First-principles data

With DFT-PBEsol, we obtain for a 2D form of BrIn2Sb (at the lattice parameters of In2SbCl) an electron effective mass of 0.36 m₀. With DFT-PBEsol, we obtain for HfN3P (Amm2, orthorhombic) an electron effective mass of 0.52 m₀. With DFT (LDA), we obtain for Li2NbO6Ta (P4/mmm, tetragonal) (remark: doubtful) an electron effective mass of 0.39 m₀. Calculations on AsBaIPb (Pmm2, orthorhombic) with TPSS (remark: doubtful: the gap is so narrow that the bands may be inverted) yield an electron effective mass of 0.64 m₀. When MoS2 (P63/mmc) is measured, the electron mass is 0.85 m_e (approximate, electron-doped surface layer, density of order 1e13 cm-2, ARPES). With PBE+D3(BJ), we obtain for 3R-MoS2 (R3m) (-1% biaxial strain in the (0001) plane) an electron effective mass of 0.57 m₀. With DFT-PBEsol, we obtain for ordered Hf0.75Zr0.25O2 (P1, triclinic) (+3% [010]/[001] shear strain) an electron effective mass of 1.36 m₀. Calculations on ordered CdTe0.75Se0.25 (P-43m, cubic) (+3.6% [001]/[110] shear strain) with DFT (LDA) yield an electron effective mass of 0.04 m₀. Calculations on HfZrGe2O8 (I-4) (+0.75% biaxial strain in the (100) plane) with DFT-PBEsol (remark: doubtful) yield an electron effective mass of 0.82 m₀. Calculations on demicheleite-(Br) (BiSBr) (Pnma) with DFT (LDA) yield an electron effective mass of 0.37 m₀. With DFT-PBE, we obtain for Bi2Na2O3Se (Imm2, orthorhombic) an electron effective mass of 0.61 m₀. With DFT (LDA), we obtain for SrPbTi2O6 (P4/mmm) (+2% biaxial strain in the (001) plane) (remark: doubtful) an electron effective mass of 0.61 m₀. Calculations on Al2GaSb3 (I-4m2, tetragonal) (+1% uniaxial strain parallel to [001]) with DFT (r2SCAN) yield an electron effective mass of 0.11 m₀. With PBE+D4, we obtain for BaBiClO2 (Cmcm, orthorhombic) (remark: doubtful) an electron effective mass of 0.86 m₀. With DFT-PBEsol, we obtain for ordered Ge1.5Si1.5N4 (R3, rhombohedral) (biaxially strained by -2.4% in the (10-10) plane, cell otherwise fixed) an electron effective mass of 0.50 m₀. Calculations on strontium magnesium niobate (Sr3MgNb2O9) (P-3m1, trigonal) with DFT (r2SCAN) yield an electron effective mass of 0.71 m₀. With DFT-PBEsol, we obtain for yttrium sesquioxide (Y2O3) (R-3c, rhombohedral) (biaxially strained by +1.5% in the (0001) plane, cell otherwise fixed) an electron effective mass of 0.47 m₀.